DFT results

LDA gives Cu2NiTi3S8 (space group R-3m) (+1.6% biaxial strain in the (0001) plane) a DOS near E_F (about ±0.4 eV) of 0.488 states/eV per atom and a largest atomic spin magnetic moment of 0.000 Bohr magnetons.

PBE gives Ni9Al3C (space group #123) (+1.2% biaxial strain in the (001) plane) (remark: doubtful: the average over energy may be far from the value at the Fermi level itself, and can even change the other way) a DOS near E_F (about ±0.4 eV) of 0.644 states/eV per atom.

PBEsol predicts that Zr3CoNi4Si4 (space group #6) (on the lattice of Ti3CoNi4Si4) has a DOS near E_F (about ±0.4 eV) of 0.614 states/eV per atom.

GFN1-xTB (tight binding) gives W2MoReS8 (space group #25) (+1.5% uniaxial strain along [100]) (remark: doubtful: it relaxed to a cell whose proportions differ from the given one's by over 8%) a DOS near E_F (about ±0.4 eV) of 0.209 states/eV per atom, a strain energy of 1.334 meV atom⁻¹ and a tension-positive uniaxial stress of 1.763 GPa.

r2SCAN predicts that HfW2Ta3N6 (space group #25) has a DOS near E_F (about ±0.4 eV) of 0.366 states/eV per atom.

r2SCAN+rVV10 predicts that Mo3SnSe8 (space group #187) has a DOS near E_F (about ±0.4 eV) of 0.147 states/eV per atom.

LDA predicts that TiVCo2Si2 (space group #11) (-1% biaxial strain in the (001) plane) (remark: doubtful: the average over energy may be far from the value at the Fermi level itself, and can even change the other way) has a DOS near E_F (about ±0.4 eV) of 0.746 states/eV per atom.

PBEsol gives Mn2FeTe3 (space group #167) a DOS near E_F (about ±0.4 eV) of 1.096 states/eV per atom, a near-E_F spin polarization of -38.75 % and a largest atomic spin magnetic moment of 2.952 Bohr magnetons.